DFT results

- YbH4As2 (I41/amd, no. 141): r2SCAN heat of formation -0.3 eV/atom
- Co-Ag-Cu compound Co2Ag2Cu (R3m, no. 160): MACE-MPA-0 (machine-learned potential) heat of formation 0.4 eV/atom
- ScCo2C (scandium cobalt carbide) (P6222, no. 180): PBEsol heat of formation -0.4 eV/atom
- BaCaPCl (R3m, no. 160): LDA (remark: doubtful: it includes the strain energy of another functional's geometry) heat of formation -1.7 eV/atom
- L12 PtNi3 (Pm-3m, no. 221), ferromagnetic: PBEsol heat of formation -0.1 eV/atom
- Cr-Co compound CrCo5 (Cmmm, no. 65): r2SCAN (remark: doubtful: it includes the strain energy of another functional's geometry) heat of formation 0.2 eV/atom
- Sr2GaSiP (P21/m, no. 11): PBEsol heat of formation -0.7 eV/atom
- Sr4Sb2Se (I4/mmm, no. 139): HSE06 heat of formation -1.3 eV/atom
- ZrSiC2 (P3m1, no. 156): revTPSS (remark: doubtful: it includes the strain energy of another functional's geometry) heat of formation -0.1 eV/atom
- Y3NiCd2 (P-3m1): TM (remark: doubtful: it includes the strain energy of another functional's geometry) heat of formation -0.3 eV/atom
- Ti-Ir-Al compound Ti2IrAl5 (C2/m, no. 12): LDA heat of formation -0.4 eV/atom
- ordered Cd0.5Hg0.5Se0.25Te0.75 (P3m1, no. 156): PBEsol heat of formation -0.3 eV/atom
- In5NAs4 (I4/mmm, no. 139): HSE06 (remark: doubtful: it includes the strain energy of another functional's geometry) heat of formation 0.1 eV/atom
- ZnTlN3O6 (R3, no. 146): SevenNet-l3i5 (machine-learned potential) heat of formation -0.4 eV/atom
- Y-Ni-Ga-Al compound YNi4Ga2Al (R-3m, no. 166): HSE06 heat of formation -0.6 eV/atom
- InAl3N3Sb (P3m1): SCAN (remark: doubtful: it includes the strain energy of another functional's geometry) heat of formation -1.1 eV/atom
- Sr2Sc2O5 (strontium scandium oxide) (P4/mmm, no. 123): RPA@r²SCAN heat of formation -3.4 eV/atom
- V-Rh compound V7Rh (I4/mmm, no. 139): rMS-RPBEl heat of formation -0.2 eV/atom
- C6H4F4Br2N2 (P-1, no. 2): LDA heat of formation -0.6 eV/atom
- MgAg4As2 (magnesium silver arsenide) (R-3m, no. 166): r2SCAN heat of formation -0.1 eV/atom
- Hf3Te2Se (C2/m, no. 12): BEEF-vdW heat of formation -0.8 eV/atom
- Gd-Co-Pt compound Gd6CoPt7 (R-3, no. 148): PBE+U heat of formation -1.0 eV/atom
- Sc-Ta-Fe compound ScTa4Fe5 (P4/mmm, no. 123): MACE-MPA-0 (machine-learned potential) heat of formation -0.2 eV/atom
- W2Fe3P (P63/mmc): r2SCAN (remark: doubtful) heat of formation -0.1 eV/atom
- BaNb3O8 (barium niobium oxide) (C2/m, no. 12): PBEsol heat of formation -2.8 eV/atom
- Ba-Ni-Ga compound BaNi2Ga (P63/mmc, no. 194): PBEsol heat of formation -0.3 eV/atom
- Mg-Pd-Cu compound Mg4Pd3Cu (R-3m, no. 166): LDA (remark: doubtful: it includes the strain energy of another functional's geometry) heat of formation -0.6 eV/atom
- Pb2MgHgS4 (Pmm2): PBEsol heat of formation -0.6 eV/atom
- Ru2CuAl6 (C2/m), C2/m order: r2SCAN heat of formation -0.3 eV/atom
- BeSnGe2P4 (I-4, no. 82): PET-OMAD-S (machine-learned potential) heat of formation 0.0 eV/atom
- TiWSe4 (titanium tungsten selenide) (P2/m, no. 10): HSE06 (remark: doubtful: it includes the strain energy of another functional's geometry) heat of formation -0.7 eV/atom
- CuAl2GeO6 (P-3m1, no. 164): r²SCAN+D3(BJ) heat of formation -2.2 eV/atom